Computed values

initially bare anatase TiO2(101), after replacing 5.2 O per nm² by 2 Br each (1.16 nm² cell) was studied in r²SCAN+rVV10 (remark: a rebuilt layer, which a real surface needn't reach; from a provisional projection), where its mean ICOHP per Br–Ti bond, added Br with 1 Ti neighbours equals -4.56 eV and its mean Br-Ti bond order (ICOBI) for added Br bonded to 1 Ti equals 1.14.